DFT results

At the PBEsol level, a C-on-N substitution (C_N) (site 2 of 6) in monoclinic InAl2N3 [Cm, No. 8] (1 of 18 replaced) shows a total spin moment m_s of the cell of 1 Bohr magnetons and a largest atomic spin magnetic moment of 0.286 Bohr magnetons.
At the HSEsol level, a neutral Mn vacancy (V_Mn) (site 2 of 2) in triclinic MnSb2Se4 [P-1, No. 2] (28-atom host supercell) (remark: not the ground state) shows a total spin moment m_s of the cell of 13.04 Bohr magnetons and a largest atomic spin magnetic moment of 4.396 Bohr magnetons.
According to vdW-DF, a neutral Mg vacancy (site 3 of 3) in MgZnO2 [Pm] (24-atom cell) has a total spin moment m_s of the cell of 2 Bohr magnetons and a largest atomic spin magnetic moment of 0.489 Bohr magnetons.
According to LAK, a Hf-on-Sc substitution (Hf_Sc) in orthorhombic NaScSe2O6 [Pnma, No. 62] (1 of 4 replaced) has a total spin moment m_s of the cell of 1 Bohr magnetons and a largest atomic spin magnetic moment of 0.281 Bohr magnetons.
According to PBE, a neutral O self-interstitial (O_i) in monoclinic Cr2V2O7 [C2/m, No. 12] (33-atom host supercell) has a total spin moment m_s of the cell of 22 Bohr magnetons and a largest atomic spin magnetic moment of 2.304 Bohr magnetons.
According to PBE, a neutral Ge vacancy (V_Ge) in argutite (germanium dioxide) (24-atom host supercell) has a total spin moment m_s of the cell of 3.922 Bohr magnetons and a largest atomic spin magnetic moment of 0.507 Bohr magnetons.
At the PBEsol level, Pb substituting for La in AuLaO2 [P63/mmc] (1 in 8) (remark: doubtful: the moment doesn't fit the electron count, so bands are partly filled on this k-mesh) shows a total spin moment m_s of the cell of 0.775 Bohr magnetons and a largest atomic spin magnetic moment of 0.106 Bohr magnetons.
According to PBEsol, a Cu-on-Si substitution (Cu_Si) in tetragonal HfCoNiSi2 [I-4m2, No. 119] (1 of 10 replaced) (remark: doubtful) has a total spin moment m_s of the cell of 0.000 Bohr magnetons.
According to MS2, Mn substituting for Ni in RuNiAl2 [Fm-3m] (1 in 8) (remark: doubtful) has a total spin moment m_s of the cell of 0.000 Bohr magnetons and a largest atomic spin magnetic moment of 0.000 Bohr magnetons.
According to HSE03, a neutral Al vacancy in zinc-blende AlP [F-43m] (32-atom cell) (remark: doubtful) has a total spin moment m_s of the cell of 3 Bohr magnetons.
At the LDA level, a Ga-on-Si substitution (Ga_Si) (site 1 of 2) in monoclinic ordered Ge1.5Si1.5N4 [C2, No. 5] (1 of 6 replaced) shows a total spin moment m_s of the cell of 1 Bohr magnetons and a largest atomic spin magnetic moment of 0.110 Bohr magnetons.
At the PBE level, a Sn-on-In substitution (Sn_In) in chalcopyrite lithium indium telluride (1 of 8 replaced) (remark: doubtful) shows a total spin moment m_s of the cell of 0.076 Bohr magnetons and a largest atomic spin magnetic moment of 0.013 Bohr magnetons.
According to PBE0, a Li-on-Mg substitution (Li_Mg) (site 1 of 2) in trigonal MgZn2O3 [P3m1, No. 156] (1 of 6 replaced) (remark: doubtful) has a total spin moment m_s of the cell of 0.114 Bohr magnetons and a largest atomic spin magnetic moment of 0.023 Bohr magnetons.
At the PBE level, a P-on-O substitution (P_O) in stishovite (silica) [P42/mnm, No. 136] (1 of 16 replaced) shows a total spin moment m_s of the cell of 1 Bohr magnetons and a largest atomic spin magnetic moment of 0.344 Bohr magnetons.
According to HSE06, a Si-on-Sb substitution (Si_Sb) in tetragonal In3As2Sb [I-4m2, No. 119] (1 of 5 replaced) has a total spin moment m_s of the cell of 1 Bohr magnetons and a largest atomic spin magnetic moment of 0.058 Bohr magnetons.
According to PBE, a neutral Al vacancy (V_Al) (site 2 of 5) in rhombohedral ordered AlP0.8As0.2 [R3m, No. 160] (70-atom host supercell) (remark: doubtful: the moment doesn't fit the electron count, so bands are partly filled on this k-mesh) has a total spin moment m_s of the cell of 1.211 Bohr magnetons and a largest atomic spin magnetic moment of 0.286 Bohr magnetons.
At the rev-vdW-DF2 level, Sn substituting for Sb in paraelectric SbSI [Pnma] (1 in 8) (remark: doubtful: the moment doesn't fit the electron count, so bands are partly filled on this k-mesh) shows a total spin moment m_s of the cell of 0.664 Bohr magnetons and a largest atomic spin magnetic moment of 0.125 Bohr magnetons.
At the PBEsol level, a neutral Mn vacancy in pyrophanite (MnTiO3) [R-3] (40-atom cell) shows a total spin moment m_s of the cell of 3.04 Bohr magnetons and a largest atomic spin magnetic moment of 4.249 Bohr magnetons.
At the WC level, Ga substituting for Zn (site 5 of 5) in CdZn5S3Se3 [P3m1] (5% Ga) (remark: doubtful: the moment doesn't fit the electron count, so bands are partly filled on this k-mesh) shows a total spin moment m_s of the cell of 0.547 Bohr magnetons and a largest atomic spin magnetic moment of 0.144 Bohr magnetons.
At the WC level, a neutral Ta vacancy (V_Ta) (site 2 of 2) in monoclinic KLiTa2O6 [C2, No. 5] (30-atom host supercell) shows a total spin moment m_s of the cell of 1 Bohr magnetons and a largest atomic spin magnetic moment of 0.348 Bohr magnetons.
At the PBEsol level, a neutral N vacancy (site 5 of 6) in InAlBN3 [Cm] (36-atom cell) shows a total spin moment m_s of the cell of 1 Bohr magnetons and a largest atomic spin magnetic moment of 0.095 Bohr magnetons.
According to PBEsol, a Se-on-S substitution (Se_S) in cubic cobalt disulfide [Pa-3, No. 205] (dopant: Se, 12.5%) (remark: doubtful) has a total spin moment m_s of the cell of 2.501 Bohr magnetons.
According to PBE, an As-on-S substitution (As_S) in tetragonal tin disulfide [I41/amd, No. 141] (1 of 16 replaced) (remark: doubtful) has a total spin moment m_s of the cell of 0.333 Bohr magnetons and a largest atomic spin magnetic moment of 0.068 Bohr magnetons.
According to PBE+D3, a B-on-C substitution (B_C) (site 5 of 7) in 21R-silicon carbide (dopant: B, 4.76%) (remark: doubtful) has a total spin moment m_s of the cell of 0.000 Bohr magnetons and a largest atomic spin magnetic moment of 0.000 Bohr magnetons.
At the PBE level, a C-on-N substitution (C_N) (next to 3 Mg and 1 Sn) in rhombohedral magnesium tin nitride [R3m, No. 160] (1 of 14 replaced) shows a total spin moment m_s of the cell of 1.074 Bohr magnetons and a largest atomic spin magnetic moment of 0.471 Bohr magnetons.
According to PBEsol, Sr substituting for K in K2PdCl4 [P4/mmm] (under +0.75% of biaxial strain in the (001) plane, 1 in 8) (remark: doubtful) has a total spin moment m_s of the cell of 0.351 Bohr magnetons and a largest atomic spin magnetic moment of 0.049 Bohr magnetons.
At the PBE level, V substituting for Ti in pre-perovskite PbTiO3 [I4/m] (12.5% V) shows a total spin moment m_s of the cell of 1 Bohr magnetons.
At the HSE06 level, a Sb-on-S substitution (Sb_S) in tetragonal barium sulfide [I4/mmm, No. 139] (+1% equibiaxial strain parallel to (001), Sb doping level 12.5%) (remark: doubtful: differences from other cells or methods may come from unequal k-meshes, smearings or other settings) shows a total spin moment m_s of the cell of 1 Bohr magnetons and a largest atomic spin magnetic moment of 0.350 Bohr magnetons.
At the rVV10 level, a neutral Sb vacancy (V_Sb) in monoclinic AsSbS3 [C2/m, No. 12] (30-atom host supercell) (remark: doubtful) shows a total spin moment m_s of the cell of 0.175 Bohr magnetons and a largest atomic spin magnetic moment of 0.017 Bohr magnetons.
At the HSE06 level, an As-on-S substitution (As_S) (site 2 of 2) in trigonal ordered CdS0.5Se0.5 [P3m1, No. 156] (dopant: As, 12.5%) (remark: doubtful) shows a total spin moment m_s of the cell of 0.000 Bohr magnetons and a largest atomic spin magnetic moment of 0.000 Bohr magnetons.
At the PBEsol level, F substituting for O (next to 2 Hf and 1 Ti) in HfTiO4 [P21212] (12.5% F) shows a total spin moment m_s of the cell of 1 Bohr magnetons and a largest atomic spin magnetic moment of 0.420 Bohr magnetons.
At the HSE06 level, a neutral As vacancy (V_As) (site 3 of 6) in trigonal ordered In0.5Ga0.5As [P3m1, No. 156] (48-atom host supercell) (remark: doubtful) shows a total spin moment m_s of the cell of 0.469 Bohr magnetons and a largest atomic spin magnetic moment of 0.025 Bohr magnetons.